Computed values

LiBaTeF in No. 129
functional: HSE06
formation energy from the elements: -2.50 eV per atom

Ni4P in P-421c
functional: PBE
formation energy from the elements: -0.30 eV per atom

scandium palladium silicide Sc₅Pd₄Si₆ in No. 71
functional: PBE
formation energy from the elements: -0.96 eV per atom

bismuth hafnium tantalum oxide BiHfTaO₆ in No. 33
functional: PBEsol
formation energy from the elements: -2.69 eV per atom

zirconium iron silicide Zr₂Fe₃Si in No. 194
functional: PBE
formation energy from the elements: -0.55 eV per atom

Ti-Ta-Ir compound TiTa₂Ir₅ in No. 123
functional: PBE
formation energy from the elements: -0.63 eV per atom

LiCd2AlS4 in Pm
functional: HSEsol
formation energy from the elements: -1.04 eV per atom

CaGe2Cl4 in R-3m
functional: HSEsol
formation energy from the elements: -1.45 eV per atom

GeI2 in P63mc
functional: r2SCAN+rVV10
formation energy from the elements: -0.31 eV per atom
experiment: GeI2 (P-3m1): formation enthalpy -88.002 kJ/mol (298 K)

H3B7O9 in R3
functional: PBE
formation energy from the elements: -1.85 eV per atom

Zn3FeAlO6 in R3m
functional: r2SCAN+U
formation energy from the elements: -1.98 eV per atom

CsRbLuYO₄ in No. 25
functional: r2SCAN
formation energy from the elements: -2.91 eV per atom